{"compound": "gaseous NiH", "system": "name: nickel monohydride", "method": "r2SCAN-D4//ωB97X-D3(BJ)", "remark": "not checked against measurements", "vertical ionisation energy (VIE) [eV]": 8.53, "adiabatic ionisation energy [eV]": 8.54, "vertical first electron affinity [eV]": 0.57}
{"compound": "CH3NH2(ads) → CH3NH(ads) + H(ads) on Al-terminated Al3Ta(110)", "method": "harmonic transition-state theory on RPBE//rev-vdW-DF2", "remark": "a lower minimum than the products' lies just after the saddle", "lg(k_rev/s⁻¹) at 300 °C, site-normalised, unit coverages": 2.5}
{"compound": "gaseous IrO2H2⁺", "system": "singlet, cation of: dihydridodioxoiridium", "method": "ωB97X-D3(BJ)", "Hirshfeld charge of the iridium atom [e]": 0.86, "net charge on each O atom from Hirshfeld population analysis [e]": -0.06, "net charge on each H atom from Hirshfeld population analysis [e]": 0.13}
{"compound": "monoclinic HfO2", "space_group": "P21/c", "system": "Mo on Hf's site, charge -2, spin 1, about C1 symmetry, nucleus: O with 3 Hf at 2.08 to 2.23 Å and 1 Mo at 2.29 Å, 2.29 Å from the atom with the most spin", "method": "HSE06", "remark": "this charge is never the stable one", "¹⁷O A_iso [MHz]": -5.54, "¹⁷O anisotropic hfi parameter (A∥ − a)/2 [MHz]": -2.13, "¹⁷O CQ [MHz]": -1.47, "η_EFG": 0.70, "net spin within the atom's Voronoi cell [electrons]": 0.023, "atomic s spin population ρs (PAW sphere) [electrons]": 0.001}